[HSE06 on r²SCAN geometries] amorphous InGaZnO4, Zn atom (bonded to 5 O; 3.91 Å from the defect) at an O vacancy (charge 0; the missing O was bonded to 1 In and 3 Zn; nearest metals Zn at 1.7 Å, Zn at 1.9 Å, In at 2.0 Å, Zn at 2.5 Å and Ga at 3.5 Å) (remark: such values missed their lab check; a learned potential made the glass; it may ionize in a larger cell): nuclear quadrupole coupling constant C_Q of ⁶⁷Zn = 23.5 MHz